We ran r2SCAN-D4/SMD//B3LYP-D4 on the aqueous cleavage of the Si-P bond of SiH2(OH)-PH2 (a cluster model of phosphorus-doped silicon) by HF2⁻ (with 3 extra explicit water molecules and 1 M etchant, via an associative route) (remark: this method missed its lab check) and found that its G(reactant complex) − G(separated reactants) at 25 °C is 13.2 kJ mol⁻¹, its free energy of the adduct intermediate relative to the isolated reactants at 25 °C is 28.9 kJ mol⁻¹, its G_rel of transition state 2 (H transfer and Si–P bond rupture, 25 °C, zero at the isolated reactants) is 26.5 kJ mol⁻¹ and its Gibbs free energy of the product complex relative to the separated reactants at 25 °C is -75.1 kJ mol⁻¹. When the aqueous cleavage of the Sn-N bond of Sn(OH)3-NHSn(OH)3 (a cluster model of the oxidised surface of a nitride of Sn) by HF2⁻ (3 further explicit waters, etchant at 1 mol/L, a path on which the metal first binds the new group) is calculated with ωB97M-V/C-PCM//B3LYP-D4 (remark: this method missed its lab check; includes the metal's uptake of water; the metal may hold too few waters; forms with a further bridge, which can be much lower, were left out), the G(reactant complex) − G(separated reactants) at 25 °C is -114.0 kJ mol⁻¹, the activation free energy ΔG‡ from the isolated reactants to TS1 at 25 °C (H transfer with formation of the Sn-F bond) is -100.5 kJ mol⁻¹, the relative Gibbs energy of intermediate 1 (bond intact, new group other than H2O on the metal center, 25 °C, separated reactants = 0) is -147.1 kJ mol⁻¹, the ΔG(TS2, Sn–F formation + H transfer) vs. separated reactants at 25 °C is -81.6 kJ mol⁻¹, the Gibbs free energy of the second intermediate (bond intact, new non-water ligand on the metal) relative to the separated reactants at 25 °C is -143.5 kJ mol⁻¹ and the free energy at 25 °C of the third activated complex (cleavage of the Sn-N bond) with the separated reactants taken as zero is -93.6 kJ mol⁻¹. When In–P bond cleavage in In(OH)₂(H₂O)-PH₂ (a cluster model of InP) by HF in aqueous solution (no further explicit waters, etchant at 1 mol/L, a path on which the metal first binds the new group) is calculated with DLPNO-CCSD(T)/CBS//B3LYP-D4 plus ωB97M-V/SMD solvation (remark: this method missed its lab check; includes the metal's uptake of water; the metal may hold too few waters), the G(reactant complex) − G(separated reactants) at 25 °C is -17.4 kJ mol⁻¹, the Gibbs energy of the first transition state relative to the separated reactants (2 H transfers, 25 °C) is 69.0 kJ/mol, the Gibbs energy of the first intermediate relative to the separated reactants (with the bond whole and no new group other than water on the metal, 25 °C) is 24.0 kJ/mol, the ΔG(TS2, In–F formation + H transfer) vs. separated reactants at 25 °C is 51.6 kJ mol⁻¹, the Gibbs free energy of the second intermediate (bond intact, new non-water ligand on the metal) relative to the separated reactants at 25 °C is -5.3 kJ mol⁻¹ and the free energy at 25 °C of the third activated complex (cleavage of the In-P bond) with the separated reactants taken as zero is 12.7 kJ mol⁻¹. When Si-O bond breaking by acid hydrolysis (H₃O⁺, aqueous) in the Si(OH)₂F-OSi(OH)₃ cluster model of SiO₂ (with 3 extra explicit water molecules and 1 M etchant, via an associative route) is calculated with DLPNO-CCSD(T)/CBS//B3LYP-D4 plus ωB97M-V/SMD solvation (remark: this method missed its lab check; probably too high, as the hydronium must stay beside the bond), the G(reactant complex) − G(separated reactants) at 25 °C is 28.9 kJ mol⁻¹, the Gibbs free energy of the first transition state (Si-O bond formation) relative to the separated reactants at 25 °C is 70.0 kJ mol⁻¹, the relative Gibbs energy of intermediate 1 (adduct, 25 °C, separated reactants = 0) is 65.1 kJ mol⁻¹, the ΔG(IM2) relative to isolated reactants (adduct, T = 25 °C) is 90.2 kJ mol⁻¹, the G(INT3, adduct) − G(separated reactants) at 25 °C is 88.1 kJ mol⁻¹ and the Gibbs free energy of the product complex relative to the separated reactants at 25 °C is 57.6 kJ mol⁻¹. We ran ωB97M-V/SMD//B3LYP-D4 on the aqueous cleavage of the Ga-P bond of Ga(OH)2(H2O)-PH2 (a cluster model of GaP) by OH⁻ (3 further explicit waters, etchant at 1 mol/L, hydrolysis) (remark: this method missed its lab check; includes the metal's uptake of water; the metal may hold too few waters) and found that its G(reactant complex) − G(separated reactants) at 25 °C is -51.6 kJ mol⁻¹, its free energy of TS1 (forming Ga-O, breaking Ga-P) relative to isolated reactants at 25 °C is 37.4 kJ mol⁻¹, its Gibbs energy of the intermediate relative to the separated reactants (with the bond broken and no new group other than water on the metal, 25 °C) is 21.3 kJ/mol and its Gibbs free energy of the product complex relative to the separated reactants at 25 °C is -61.6 kJ mol⁻¹. When the aqueous oxidation of the Si-Si bond of SiH(SiH3)2-SiH3 (a cluster model of silicon) by peracetic acid with HF (3 further explicit waters, etchant at 1 mol/L, its parts already together, one-step oxidation) is calculated with ωB97M-V/C-PCM//B3LYP-D4 (remark: this method missed its lab check), the G(reactant complex) − G(separated reactants) at 25 °C is 33.4 kJ mol⁻¹, the Gibbs energy of the transition state relative to the separated reactants (2 Si-O bonds form, Si-Si breaks, O-O breaks and 2 H transfers, 25 °C) is 123.5 kJ/mol and the Gibbs free energy of the product complex relative to the separated reactants at 25 °C is -454.6 kJ mol⁻¹. When the reaction Si(SiH₃)(OH)₂-SiH₃ + H2O (Si-Si cleavage, aqueous, Si cluster model) (direct mechanism in pure water, no adduct, 3 extra explicit H2O) is calculated with ωB97M-V/C-PCM//B3LYP-D4 (remark: this method missed its lab check), the G(reactant complex) − G(separated reactants) at 25 °C is 9.6 kJ mol⁻¹, the G(TS1) − G(separated reactants) for Si–O formation, Si–Si cleavage and H transfer at 25 °C is 93.7 kJ mol⁻¹, the G(intermediate) − G(separated reactants) at 25 °C (bond broken, new group on the center) is 81.3 kJ mol⁻¹, the TS2 free energy referenced to the free reactants (H-transfer step, T = 25 °C) is 81.6 kJ mol⁻¹ and the Gibbs free energy of the product complex relative to the separated reactants at 25 °C is -100.8 kJ mol⁻¹. When Ga-Sb bond breaking by OH⁻(aq) in GaSb modeled as a GaCl₂(H₂O)-SbH₂ cluster (3 more waters included explicitly, 1 mol dm⁻³ etchant, proceeds by hydrolysis) is calculated with ωB97M-V/C-PCM//B3LYP-D4 (remark: this method missed its lab check; includes the metal's uptake of water; the metal may hold too few waters), the G(reactant complex) − G(separated reactants) at 25 °C is -78.2 kJ mol⁻¹, the ΔG(25 °C) for separated reactants → TS (Ga–Sb cleavage with Ga–O formation and 2 H transfers) is 91.1 kJ mol⁻¹ and the Gibbs free energy of the product complex relative to the separated reactants at 25 °C is -62.4 kJ mol⁻¹. When attack by H₂O₂, with retention of its O–O bond, that ruptures the Zr–O bond of a ZrF₃-OZr(OH)₃ cluster representing ZrO₂ in aqueous medium (3 additional explicit waters, etchant concentration 1 mol/L, via initial coordination of the entering group to the metal) is calculated with ωB97M-V/C-PCM//B3LYP-D4 (remark: this method missed its lab check; includes the metal's uptake of water; the metal may hold too few waters; forms with a further bridge, which can be much lower, were left out), the G(reactant complex) − G(separated reactants) at 25 °C is -84.3 kJ mol⁻¹, the Gibbs free energy of the first transition state (Zr-O bond formation) relative to the separated reactants at 25 °C is -45.9 kJ mol⁻¹, the relative Gibbs energy of intermediate 1 (bond intact, new group other than H2O on the metal center, 25 °C, separated reactants = 0) is -93.2 kJ mol⁻¹, the TS2 free energy referenced to the free reactants (H-transfer step, T = 25 °C) is -90.0 kJ mol⁻¹, the Gibbs free energy of the second intermediate (bond intact, new non-water ligand on the metal) relative to the separated reactants at 25 °C is -131.8 kJ mol⁻¹ and the free-energy change from the separated reactants to the third intermediate at 25 °C (scissile bond intact, incoming non-water group coordinated to the metal) is -137.8 kJ mol⁻¹. When the aqueous cleavage of the Y-O bond of Y(OH)2(H2O)-OY(OH)2(H2O) (a cluster model of Y2O3) by HF (3 further explicit waters, etchant at 1 mol/L, a path on which the metal first binds the new group) is calculated with r2SCAN-D4/SMD//B3LYP-D4 (remark: this method missed its lab check; includes the metal's uptake of water; the metal may hold too few waters; forms with a further bridge, which can be much lower, were left out), the G(reactant complex) − G(separated reactants) at 25 °C is -100.2 kJ mol⁻¹, the Gibbs free energy of the first transition state (Y-F bond formation) relative to the separated reactants at 25 °C is -83.3 kJ mol⁻¹, the Gibbs free energy change from the separated reactants to the bond-intact intermediate bearing a new non-water ligand on the metal center at 25 °C is -118.5 kJ mol⁻¹, the Gibbs free energy of TS2 (Y–O bond cleavage) relative to the separated reactants at 25 °C is -88.0 kJ mol⁻¹ and the Gibbs free energy of the product complex relative to the separated reactants at 25 °C is -98.1 kJ mol⁻¹. We ran PBE0-D3(BJ)/SMD//B3LYP-D4 on the attack of water that breaks the Si–Si bond of the SiGe cluster model SiH₂(OH)-Si(SiH₃)(GeH₃)₂ in the aqueous phase (direct mechanism in pure water, no adduct, 3 extra explicit H2O) (remark: this method missed its lab check) and found that its G(reactant complex) − G(separated reactants) at 25 °C is 10.4 kJ mol⁻¹, its Gibbs energy of the first transition state relative to the separated reactants (Si-O forms, Si-Si breaks and 2 H transfers, 25 °C) is 76.6 kJ/mol, its G(intermediate) − G(separated reactants) at 25 °C (bond broken, new group on the center) is 52.8 kJ mol⁻¹, its TS2 free energy referenced to the free reactants (H-transfer step, T = 25 °C) is 51.3 kJ mol⁻¹ and its Gibbs free energy of the product complex relative to the separated reactants at 25 °C is -54.3 kJ mol⁻¹. When the splitting of Ge(OH)₃-OSiH₃ (model cluster for the oxide of SiGe) at its Ge–O bond with H₂PO₄⁻ as the etchant in aqueous medium (with 3 extra explicit water molecules and 1 M etchant, via an associative route) is calculated with PBE0-D3(BJ)/SMD//B3LYP-D4 (remark: this method missed its lab check), the G(reactant complex) − G(separated reactants) at 25 °C is 0.8 kJ mol⁻¹, the Gibbs free energy of the first transition state (Ge-O bond formation) relative to the separated reactants at 25 °C is 23.0 kJ mol⁻¹, the free energy of the adduct intermediate relative to the isolated reactants at 25 °C is 10.6 kJ mol⁻¹, the G_rel of transition state 2 (H transfer and Ge–O bond rupture, 25 °C, zero at the isolated reactants) is 30.1 kJ mol⁻¹ and the Gibbs free energy of the product complex relative to the separated reactants at 25 °C is 5.8 kJ mol⁻¹. We ran ωB97M-V/C-PCM//B3LYP-D4 on Sn-O bond breaking by HF₂⁻(aq) in SnO₂ modeled as a Sn(OH)₃-OSn(OH)₃ cluster (3 additional explicit waters, etchant concentration 1 mol/L, via initial coordination of the entering group to the metal) (remark: this method missed its lab check; includes the metal's uptake of water; the metal may hold too few waters; forms with a further bridge, which can be much lower, were left out) and found that its G(reactant complex) − G(separated reactants) at 25 °C is -61.0 kJ mol⁻¹, its activation free energy ΔG‡ from the isolated reactants to TS1 at 25 °C (H transfer with formation of the Sn-F bond) is -52.9 kJ mol⁻¹, its relative Gibbs energy of intermediate 1 (bond intact, new group other than H2O on the metal center, 25 °C, separated reactants = 0) is -102.9 kJ mol⁻¹, its ΔG(TS2, Sn–F formation + H transfer) vs. separated reactants at 25 °C is -65.9 kJ mol⁻¹, its Gibbs free energy of the second intermediate (bond intact, new non-water ligand on the metal) relative to the separated reactants at 25 °C is -143.5 kJ mol⁻¹ and its free energy at 25 °C of the third activated complex (cleavage of the Sn-O bond) with the separated reactants taken as zero is -89.7 kJ mol⁻¹. We ran ωB97M-V/C-PCM//B3LYP-D4 on Si-Si bond cleavage in Si(OH)₃-SiH₃ (a cluster model of silicon) by F⁻ in aqueous solution (with 2 extra explicit water molecules and 1 M etchant, via an associative route) (remark: this method missed its lab check) and found that its G(reactant complex) − G(separated reactants) at 25 °C is -5.9 kJ mol⁻¹, its Gibbs free energy of the first transition state (Si-F bond formation) relative to the separated reactants at 25 °C is 22.6 kJ mol⁻¹, its relative Gibbs energy of intermediate 1 (adduct, 25 °C, separated reactants = 0) is 6.3 kJ mol⁻¹, its ΔG(TS2, Si–Si cleavage) vs. separated reactants at 25 °C is 29.7 kJ mol⁻¹, its ΔG(IM2) relative to isolated reactants (bond cleaved, new group on central atom, T = 25 °C) is -1.3 kJ mol⁻¹ and its G(TS3, H transfer) − G(isolated reactants) at 25 °C is 0.9 kJ mol⁻¹. When H₃O⁺-promoted hydrolysis of the Si–O bond in the Ti silicate model cluster Si(OH)₃-OTi(OH)₃ in water (with 3 extra explicit water molecules and 1 M etchant, via an associative route) is calculated with PBE0-D3(BJ)/SMD//B3LYP-D4 (remark: this method missed its lab check; includes the metal's uptake of water; the metal may hold too few waters; forms with a further bridge, which can be much lower, were left out), the G(reactant complex) − G(separated reactants) at 25 °C is 8.9 kJ mol⁻¹, the Gibbs free energy of the first transition state (Si-O bond formation) relative to the separated reactants at 25 °C is 62.8 kJ mol⁻¹, the relative Gibbs energy of intermediate 1 (adduct, 25 °C, separated reactants = 0) is 53.3 kJ mol⁻¹, the ΔG(IM2) relative to isolated reactants (adduct, T = 25 °C) is 66.1 kJ mol⁻¹, the free energy at 25 °C of the third activated complex (cleavage of the Si-O bond) with the separated reactants taken as zero is 72.3 kJ mol⁻¹ and the Gibbs free energy of the product complex relative to the separated reactants at 25 °C is 30.6 kJ mol⁻¹. When the aqueous Si-Si bond oxidation reaction SiH₂(OH)-Si(OH)₃ + H₂O₂ (cluster model of silicon) (3 additional explicit water molecules, 1 M etchant, stepwise oxidation) is calculated with PBE0-D3(BJ)/SMD//B3LYP-D4 (remark: this method missed its lab check), the G(reactant complex) − G(separated reactants) at 25 °C is 6.4 kJ mol⁻¹, the free energy of the adduct intermediate relative to the isolated reactants at 25 °C is 69.2 kJ mol⁻¹, the Gibbs free energy of TS2 (Si–O formation, Si–Si and O–O cleavage, H transfer) relative to the separated reactants at 25 °C is 73.7 kJ mol⁻¹ and the Gibbs free energy of the product complex relative to the separated reactants at 25 °C is -559.4 kJ mol⁻¹. When the aqueous oxidation of the Ge-Ge bond of GeH2(OH)-GeH3 (a cluster model of germanium) by H2O2 (3 further explicit waters, etchant at 1 mol/L, multistep oxidation) is calculated with LC-ωPBE-D3(BJ)/SMD//B3LYP-D4 (remark: this method missed its lab check), the G(reactant complex) − G(separated reactants) at 25 °C is 21.9 kJ mol⁻¹, the free energy of the adduct intermediate relative to the isolated reactants at 25 °C is 96.7 kJ mol⁻¹, the relative free energy ΔG of transition state 2 (Ge–O formation with rupture of Ge–Ge and O–O) at 25 °C with the separated reactants taken as zero is 171.2 kJ mol⁻¹ and the Gibbs free energy of the product complex relative to the separated reactants at 25 °C is -351.4 kJ mol⁻¹. When the In-O bond-breaking step in wet etching of In₂O₃ (modeled by the InF₂(H₂O)-OIn(OH)₂(H₂O) cluster) by liquid water (3 extra explicit H2O, pure water, hydrolysis reaction) is calculated with ωB97M-V/SMD//B3LYP-D4 (remark: this method missed its lab check; includes the metal's uptake of water; the metal may hold too few waters; forms with a further bridge, which can be much lower, were left out), the G(reactant complex) − G(separated reactants) at 25 °C is -58.1 kJ mol⁻¹, the Gibbs free energy of activation for In–O bond cleavage at 25 °C relative to the separated reactants is -5.6 kJ mol⁻¹ and the Gibbs free energy of the product complex relative to the separated reactants at 25 °C is -35.4 kJ mol⁻¹. When the aqueous Si-Si bond oxidation reaction SiH₂(OH)-SiH₂OH + H₂O₂ (cluster model of silicon) (3 additional explicit water molecules, 1 M etchant, stepwise oxidation) is calculated with ωB97M-V/C-PCM//B3LYP-D4 (remark: this method missed its lab check), the G(reactant complex) − G(separated reactants) at 25 °C is 16.0 kJ mol⁻¹, the relative Gibbs energy of intermediate 1 (adduct, 25 °C, separated reactants = 0) is 81.0 kJ mol⁻¹, the ΔG(IM2) relative to isolated reactants (adduct, T = 25 °C) is 30.4 kJ mol⁻¹, the Gibbs energy of the third transition state relative to the separated reactants (2 Si-O bonds form, Si-Si breaks, O-O breaks and 2 H transfers, 25 °C) is 87.9 kJ/mol and the Gibbs free energy of the product complex relative to the separated reactants at 25 °C is -568.9 kJ mol⁻¹. We ran ωB97M-V/C-PCM//B3LYP-D4 on the aqueous AlF₂(H₂O)-OAl(OH)₂(H₂O) + HF + H₃O⁺ reaction (Al–O cleavage, Al₂O₃ cluster model) (1 M pre-complexed etchant, +3 explicit H2O, new metal-ligand bond forms first) (remark: this method missed its lab check; includes the metal's uptake of water; the metal may hold too few waters; forms with a further bridge, which can be much lower, were left out) and found that its G(reactant complex) − G(separated reactants) at 25 °C is -49.8 kJ mol⁻¹, its Gibbs free energy of the first transition state (Al-F bond formation) relative to the separated reactants at 25 °C is -1.7 kJ mol⁻¹, its Gibbs free energy change from the separated reactants to the bond-intact intermediate bearing a new non-water ligand on the metal center at 25 °C is -79.0 kJ mol⁻¹, its Gibbs free energy of TS2 (Al–O bond cleavage) relative to the separated reactants at 25 °C is -40.7 kJ mol⁻¹ and its Gibbs free energy of the product complex relative to the separated reactants at 25 °C is -47.1 kJ mol⁻¹. When the Sn-O bond-breaking step in wet etching of SnO₂ (modeled by the Sn(OH)₃-OSn(OH)₃ cluster) by liquid water (2 extra explicit H2O, pure water, hydrolysis reaction) is calculated with r2SCAN-D4/SMD//B3LYP-D4 (remark: this method missed its lab check; includes the metal's uptake of water; the metal may hold too few waters; forms with a further bridge, which can be much lower, were left out), the G(reactant complex) − G(separated reactants) at 25 °C is -84.8 kJ mol⁻¹ and the Gibbs free energy of the product complex relative to the separated reactants at 25 °C is -43.8 kJ mol⁻¹. We ran LC-ωPBE-D3(BJ)/SMD//B3LYP-D4 on the aqueous cleavage of the Si-O bond of Si(OH)2-O in the ring Si(OH)2O(SiH2O)2 (a cluster model of strained SiO2) by OH⁻ (3 further explicit waters, etchant at 1 mol/L, associative path) (remark: this method missed its lab check) and found that its G(reactant complex) − G(separated reactants) at 25 °C is -10.9 kJ mol⁻¹, its Gibbs free energy of the first transition state (Si-O bond formation and 2 H transfers) relative to the separated reactants at 25 °C is 45.4 kJ mol⁻¹, its free energy of the adduct intermediate relative to the isolated reactants at 25 °C is 5.2 kJ mol⁻¹, its Gibbs free energy of TS2 (Si–O bond cleavage) relative to the separated reactants at 25 °C is 22.2 kJ mol⁻¹ and its Gibbs free energy of the product complex relative to the separated reactants at 25 °C is -24.3 kJ mol⁻¹. When the silicon nitride wet-etch step in which aqueous HF with HCl breaks the Si-N bond of the model cluster Si(OH)₃-NH₂ (3 additional explicit water molecules, 1 M preassociated etchant, associative pathway) is calculated with DLPNO-CCSD(T)/CBS//B3LYP-D4 plus ωB97M-V/SMD solvation (remark: this method missed its lab check), the G(reactant complex) − G(separated reactants) at 25 °C is -32.8 kJ mol⁻¹, the activation free energy ΔG‡ from the isolated reactants to TS1 at 25 °C (H transfer with formation of the Si-F bond) is -13.2 kJ mol⁻¹, the free energy of the adduct intermediate relative to the isolated reactants at 25 °C is -58.7 kJ mol⁻¹, the Gibbs free energy of TS2 (Si–N bond cleavage) relative to the separated reactants at 25 °C is -45.1 kJ mol⁻¹ and the Gibbs free energy of the product complex relative to the separated reactants at 25 °C is -125.8 kJ mol⁻¹. We ran ωB97M-V/SMD//B3LYP-D4 on the aqueous cleavage of the Ge-Ge bond of GeH3-GeH3 (a cluster model of germanium) by water (direct mechanism in pure water, no adduct, 3 extra explicit H2O) (remark: this method missed its lab check) and found that its G(reactant complex) − G(separated reactants) at 25 °C is 21.7 kJ mol⁻¹, its G(intermediate) − G(separated reactants) at 25 °C (bond broken, new group on the center) is 146.9 kJ mol⁻¹, its TS2 free energy referenced to the free reactants (H-transfer step, T = 25 °C) is 149.2 kJ mol⁻¹ and its Gibbs free energy of the product complex relative to the separated reactants at 25 °C is 32.9 kJ mol⁻¹.